Simulation summary

We ran MACE-MPA-0 (machine-learned potential) on a tetragonal Cd2ZnS2Se(100) slab (I-4m2, #119) (4.1 Å thick film) and found that its γ_surf is 0.24 J/m^2.